{"formula": "the reaction Ru(acac)2* + O* → Ru(CH3C(O)CHC(CH2)O)(acac)* + OH* on Ru(10-11)", "case": "acac: acetylacetonate", "xc": "rev-vdW-DF2", "remark": "this method missed its lab check", "activation barrier from the separately adsorbed reactants [eV]": 1.12}
{"formula": "reaction MoCp2* + O* → Mo(cyclo[CCHCHCHCH])(Cp)* + OH* on Mo(111)", "xc": "optB88-vdW//rev-vdW-DF2", "remark": "the same calculation in rev-vdW-DF2 missed its lab check", "activation barrier from the separately adsorbed reactants [eV]": 1.13}